Computed values

compound; space group; system; functional; remark; result
amorphous In-Ga-Zn-O (In:Ga:Zn = 1:4:1); -; O atom (neighbours Ga at 1.81 Å (which has 4 O), Zn at 1.98 Å (4 O), In at 2.08 Å (5 O)), pristine, quenched model 4, 1 eV broadening, energies calibrated against the measured ZnO peak; LAK with a full core hole on r2SCAN geometries; "such values missed their lab check; a learned potential made the glass"; "oxygen K-edge photoabsorption onset (defined by σ reaching 0.25 Mb) 531.87 eV; E_centroid (O K-edge XAS, 528–548 eV) 538.75 eV; X-ray absorption peak energy Ep (O K edge, 1st of 3 peaks) 533.3 eV; absorption peak position E_peak at the O K edge (peak 2 of 3) 538.6 eV; energy of the 3rd of 3 peaks in the O K-edge XAS spectrum 544.1 eV"
4H-SiC(11-20) with 7.5 HBr nm⁻² adsorbed on the initially clean surface; -; simulation cell with a 1.07 nm² cross-section parallel to the surface; r2SCAN+rVV10; -; "mean net atomic charge (Bader) before modification, surface Si that gains 1 added Br neighbors 2.75 e; mean atoms-in-molecules (AIM) Bader charge after the modification for surface Si having 1 added Br in its coordination shell 2.87 e; pre-modification average Si–C back-bond distance (bonds that remain unbroken) at surface Si sites that bind 1 added Br 1.792 Å; mean d(Si–C) of intact back bonds, post-modification, surface Si with 1 added Br 1.858 Å"
Al7BN8; Cm; argon interstitial, ordered structure, atoms exchanged with the bulk elements; HSE; "a lower state may be missing; the guest may have taken a host atom's site; not checked against measurements"; "formation energy at the VBM for charge state +3 2.00 eV; formation energy at the VBM for charge state +2 3.08 eV"
aminated monoclinic HfO2(001) with 3.8 bridging NH2 and 3.8 bridging OH per square nanometre; -; band of the O-H stretch of hydrogen-bonded OH bonded to three Hf (one mode per cell) at the reacting site after the step N-H* + HfCl4 → N-HfCl3* + HCl, cell covering 1.1 square nanometres; GGA-PBEsol; the product may have lower forms; average length of the stretching bonds 0.993 Å
α-cristobalite SiO2(101) surface with a single-silanol density of 4.9 nm⁻²; -; "reaction O-Sb(OEt)2* + O → O-Sb(OEt)(OCHMe)* + OH (hydrogen abstraction by a radical; following O-H* + Sb(OEt)3 → O-Sb(OEt)2* + EtOH; the grafted Sb is bonded to one O of the surface), cell cross-section 1.63 nm² parallel to the surface"; HSE06-D3(BJ)//r2SCAN+rVV10; not checked against measurements; energy of reaction between isolated reactants and isolated products -0.37 eV
(111)-oriented rock-salt MgO/CaO superlattice; -; R-3m symmetry, alternating blocks of 3 and 1 cation planes, mechanically free; GGA-PBEsol; not checked against measurements; "minimum Γ-point optical phonon wavenumber (32-atom cell, without LO/TO splitting) 152 1/cm; ω_max(Γ) (optical modes, 32-atom cell, no LO-TO splitting) 633 1/cm"
zinc-blende SiGe; F-43m; Fe on Si's site, an ordered alloy, charge 0, spin 2, about C3v symmetry, nucleus: Ge with 3 Si at 2.38 to 2.41 Å and 1 Fe at 2.43 Å, 2.43 Å from the atom with the most spin, mean of 3 alike; DD-PBE0 on HSE06 geometries; the isotropic part lacks core polarization; "⁷³Ge Fermi contact hyperfine interaction -5.24 MHz; ⁷³Ge dipolar hyperfine constant T (A∥ = a_iso + 2T) -1.10 MHz"
pristine Al(111); -; Cl atom (bonded to Al of the surface) of reacted SiHCl3 (split into Cl2HSi (on Al) and Cl (on Al)), adsorbed at an areal density of 0.91/nm²; r2SCAN on r2SCAN+rVV10 geometries; other products may be lower; "ground-state q_Bader(Cl) -0.82 e; QTAIM charge of Cl in the presence of the core hole, including the hole's charge -0.10 e; core-hole-induced increase in the adsorbate's Bader electron count (overestimates CT) 0.37"
NiAl(100) (Al termination) with an adlayer of pentane-2,4-dionate; -; 1.0 nm² cell, acac: acetylacetonate; optB88-vdW//rev-vdW-DF2; not checked against measurements; "adlayer energy of formation normalized per adsorbate, 1.0 adsorbates per nm², reference gases CH4, H2O and H2 1.46 eV; adlayer energy of formation normalized per adsorbate, 2.0 adsorbates per nm², reference gases CH4, H2O and H2 1.52 eV; adlayer energy of formation normalized per adsorbate, 3.0 adsorbates per nm², reference gases CH4, H2O and H2 1.67 eV; adlayer energy of formation normalized per adsorbate, 4.0 adsorbates per nm², reference gases CH4, H2O and H2 2.42 eV"
the gas-phase protolysis Pt(CH3)3Cp + HCl → Pt(CH3)3Cl + CpH; -; -; r2SCAN-D4//ωB97X-D3(BJ); the same calculation in ωB97M-V missed its lab check on transition metals' reaction enthalpies; ΔHr(T = 298 K) 32.7 kJ mol⁻¹
InGaZnO4; P2/m; Li on Zn's site next to interstitial F, with its cations ordered, net spin 4 μB at charge +2 and 3 μB at charge +1; DD-r2SCAN; "the same atoms are lower as another defect; from an extrapolated curve; such values missed their lab check"; "relaxation energy in charge state +2, from the equilibrium geometry of charge state +1 1.05 eV; SHR in charge state +2, from the geometry of charge state +1 37"
double Mg-for-Zn substitution, as a pair, at the (21-30)-plane 180° domain wall in wurtzite ZnO; -; IDB* domain wall, kink-to-kink distance 2½ cells, step carried by the kinks already present, charge 0, two-site defect at (0.333, 0.667, 0) and (-0.667, -0.333, 0) of the nonpolar parent unit cell, planar defect density of 1 per 89 Å² of wall; r2SCAN+rVV10; -; "smallest Mg bond length, most stable domain-wall configuration 1.94 Å; AIM charge of Mg (Bader partitioning) at its optimal site at the domain wall 1.74 e; minimum bond length at Mg in the domain where the defect is lowest in energy 1.95 Å; Bader charge of Mg in its preferred domain 1.74 e"
Mo(110) surface with a 1/2 ML (2×1) oxygen overlayer in threefold sites; -; "C atom (in C3H8N; bonded to 2 H, N and C) of reacted Zr(NEtMe)4 (split into C9H24N3Zr (on Mo and O) and C3H8N (on Mo)), adsorbed at an areal density of 0.55/nm²"; PBEsol ΔSCF on r2SCAN+rVV10 geometries; "not checked against measurements; other products may be lower"; core-level C 1s binding-energy shift (relative to C bonded to 2 H, N and C in gaseous Zr(NEtMe)4, after adding the adsorbate-free surface's work function) -0.46 eV
the transition state of the gas-phase protolysis SiH3N(CH3)2 + CH3CH(CH3)OH → SiH2(N(CH3)2)(OCH(CH3)2) + H2; -; singlet path; ωB97X-D3(BJ); -; "breaking Si–H bond length 1.78 Å; Mayer bond index of the breaking Si···H bond 0.52; breaking H–O bond length 1.13 Å; Mayer bond index of the breaking H···O bond 0.52; Si-O distance (forming bond) 1.85 Å; Mayer bond order between the bond-forming Si and O atoms 0.64"
c-indium sesquioxide; -; substitutional molybdenum impurity at the indium site neighboring a missing indium atom, net charge 0, on 6-fold In (In–O distance 2.18 Å) and 6-fold In (In–O distances 2.13 to 2.23 Å) sites; r²SCAN; such values missed their lab check, which had only other elements; "In 3d initial-state CLS (binding-energy scale, perfect-crystal reference) of one atom at a distance of 2.9 Å from the defect centre 0.07 eV; In 3d initial-state CLS (binding-energy scale, perfect-crystal reference) of one atom at a distance of 3.0 Å from the defect centre 0.05 eV; initial-state In 3d core-level shift (CLS) in binding energy vs. pristine bulk, mean over 2 atoms 4.4 Å from the defect centre -0.52 eV; In 3d initial-state CLS (binding-energy scale, perfect-crystal reference) of one atom at a distance of 5.0 Å from the defect centre -0.61 eV"
RhCl(CO)2* + Al* → Rh(CO)2* + AlCl* on Rh(211) (5.6 Al/nm² precoverage); -; 1.07 nm² of surface per periodic cell; rev-vdW-DF2; "this method missed its lab check on clean surfaces' barriers; a ligand is bound by another atom than usual; an adsorbed state may be short-lived; it may split as it lands"; Ea relative to separately adsorbed reactants 0.18 eV